At the r2SCAN+rVV10 level, Al0.58Si0.42O1.286N0.282 glass (remark: a learned potential made the glass) shows a harmonic specific heat at 100 K of 0.226 kJ/(kg K), a harmonic specific heat at 150 K of 0.389 kJ/(kg K), a harmonic specific heat at 200 K of 0.534 kJ/(kg K), a harmonic specific heat at 250 K of 0.655 kJ/(kg K), a harmonic specific heat at 300 K of 0.755 kJ/(kg K) and a harmonic specific heat at 400 K of 0.899 kJ/(kg K).
At the r2SCAN+rVV10 level, As5Te49Se46 glass (remark: a learned potential made the glass) shows a harmonic specific heat at 500 K of 0.240 kJ/(kg K) and a harmonic specific heat at 600 K of 0.241 kJ/(kg K).
At the r2SCAN+rVV10 level, amorphous Ge18Te72Se10 (remark: a learned potential made the glass; this method failed its lab check; its conductivities tend to be low) shows a harmonic (Allen-Feldman) thermal conductivity at 600 K of 0.125 W/(m·K).
According to r2SCAN+rVV10, B18C60N17H5 glass (at.%, ρ = 2.467 g/cm³) (remark: a learned potential made the glass) has a P of 2.4 GPa.
At the r2SCAN+rVV10 level, C70H30 glass (at.%, ρ = 2.425 g/cm³) (remark: a learned potential made the glass; the glass is under strong stress; this method failed its lab check; its conductivities tend to be low) shows a κ_AF(300 K) of 1.64 W/(m·K) and a thermal diffusivity (300 K) of 0.842 mm²/s.
At the r2SCAN with HSE06's shift level, 29Al2O3·41.3WO3·29.7HfO2 glass (remark: a learned potential made the glass) shows a computed Tauc bandgap E_g of 4.261 eV and an index of refraction at 633 nm of 1.864.
According to r²SCAN, amorphous Si54B46 oxynitride with 39% N (remark: a learned potential made the glass) has an ε(0) of 4.821.
According to r2SCAN+rVV10, Sn5Ge19Se76 glass (remark: a learned potential made the glass; this method failed its lab check; its conductivities tend to be low) has a κ_AF(300 K) of 0.135 W/(m·K) and a thermal diffusivity (300 K) of 0.107 mm²/s.
According to r²SCAN, Ta65Ni35 glass (remark: a learned potential made the glass; this method failed its lab check) has a thermal conductivity (electronic + lattice) at 300 K of 5.16 W/(m·K), an electronic thermal conductivity κ_e at T = 300 K of 4.65 W/(m·K) and a lattice component of the thermal conductivity at 300 K of 0.51 W/(m·K).
At the r2SCAN+rVV10 level, amorphous Ge43Se40Te17 (remark: a learned potential made the glass) shows a harmonic specific heat at 500 K of 0.290 kJ/(kg K) and a harmonic specific heat at 600 K of 0.292 kJ/(kg K).
At the HSE level, zirconium-site tin in Zr33.33O66.67 glass (⟨…⟩ over sites) (remark: this method failed its lab check; a learned potential made the glass) shows an effective electron–electron correlation energy U (charge state -1) of -1.16 eV.
According to HSE, interstitial Cl in amorphous Zr2Al2O7 (remark: this method failed its lab check; a learned potential made the glass) has a CTL standard deviation across sites, (+1/0), relative to E_VBM of 0.38 eV, a CTL standard deviation across sites, (0/-1), relative to E_VBM of 0.24 eV and a CTL standard deviation across sites, (+1/-1), relative to E_VBM of 0.19 eV.